{"compound": "ZnFeO(PO₄)", "space_group": "C2/c, no. 15", "method": "r²SCAN+U", "magnetic moment [μB per atom]": 0.00}
{"compound": "rocksalt CrN", "space_group": "Fm3̄m, no. 225", "method": "r²SCAN", "magnetic moment [μB per atom]": 0.00}